Crystal & Symmetry & Theory & Mean energy of a set of vacancies [eV] \\
\hline
orthorhombic ZrNbSi & No. 62 & r²SCAN & 3.31 \\
tetragonal Zr$_5$Ge$_3$ & No. 140 & r²SCAN & 1.76 \\